[RPBE ΔSCF on r²SCAN+rVV10 geometries] Rh(111) (clean surface), surface Rh atom (bonded to 9 Rh, and to Si of the adsorbate; 0.1 Å above the adsorbate-free surface's top heavy atom; one of 2 alike) beside intact adsorbed SiCl2, adsorption density 1.01 nm⁻² (remark: its lab check passed, but had no case like this; at best metastable, as a reacted form is lower): core-level Rh 3d5/2 binding energy (from the Fermi level, calibrated to one measured line) = 306.98 eV, core-level Rh 3d5/2 binding-energy shift (relative to the substrate's own line) = -0.24 eV